First-principles data

HSE06 gives Bi substituting for Te (4-fold site) in Cd3Hg3Se2Te4 (P1) (1 in 8) (remark: doubtful: it includes the strain energy of another functional's geometry) a substitution energy of 1.54 eV.
HSE06 gives TaPt (Pmma) a density of states within about 0.2 eV of the Fermi level of 0.652 states/eV per atom and a mean Fermi velocity of 4.430 10⁵ m/s.